Q: What does HSE06 ΔSCF on r2SCAN+rVV10 geometries give for an N atom (in C6H20GeHfN3O3; bonded to 2 C and Hf; one of 3 alike) of the adsorbed product of the step Ge-O-H* + Hf(NMe2)4 → Ge-O-Hf(NMe2)3* + HNMe2 (earlier: GeCl4 binds at O-H and loses Cl as HCl, then H2O replaces the grafted group's Cl with OH, releasing HCl (three times)) on α-cristobalite SiO$_{2}$(101) with 4.9 Q³ silanols/nm² (at a coverage of 0.61/nm²) (remark: not checked against measurements; the product may have lower forms)?
A: The N 1s core-electron binding energy shift (ΔCEBE) relative to N coordinated by 2 C and one Hf in the free TDMAH molecule is -0.05 eV.

Q: What does HSE06 ΔSCF on r2SCAN geometries give for a N$_{\mathrm{O}}$-V$_{\mathrm{O}}$ pair in beta-gallium oxide (C2/m, no. 12) (charge +1, on the Ga site with 4 O at 1.84 to 1.87 Å, the O site with 4 Ga at 1.87 to 2.08 Å and the O site with 4 Ga at 1.87 to 2.08 Å, atom: N with 4 Ga at 1.89 to 2.02 Å, part of the defect) (remark: such values missed their lab check)?
A: The N 1s core-level binding energy shift relative to substitutional N on the O site in charge state -1 is 1.24 eV.